| Crystal | Symmetry | Functional | Mean atomic volume [A^3/atom] |
|---|---|---|---|
| tetragonal NpPt15Al4 | No. 123 | DFT-PBEsol | 15.1 |